Computed values

crystal & space group & case & method & remark & change in work of separation per S solute atom vs. the undoped crystal, without surface relaxation [eV] & ideal cleavage strength (rigid separation, estimated at the opening where the r2SCAN stress peaks) [GPa] & relative change in maximum cleavage stress with respect to the pristine crystal, estimated at the separation where the r²SCAN traction peaks [%] \\
\hline
copper (Cu) & Fm$\bar{3}$m, #225 & (100) cleavage with S replacing Cu atoms at the fracture plane, 1 S per 4 primitive in-plane unit cells (planar density 3.92 × 10¹⁴ cm⁻²), electrically neutral cell, fracture plane between layers initially 1.79 Å apart & RPBE on rescaled r2SCAN geometries & not checked against measurements & -1.13 & 13.6 & -25.4 \\